Simulation summary

With rev-vdW-DF2, we obtain for the band of the antisymmetric deformation of CH3 bonded to C (2 modes per cell) at the reacting site after the step O-MoCl4* + AlEt3 → O-MoEtCl3* + AlEt2Cl (earlier: MoCl5 binds at O-H and loses Cl as HCl) on α-cristobalite SiO2(101) with 4.9 single silanols per nm² (1.6 nm² cell) (remark: such values missed their lab check in r2SCAN+rVV10; the product may have lower forms) a harmonic band position averaged over modes with intensities as weights of 1429 cm-1.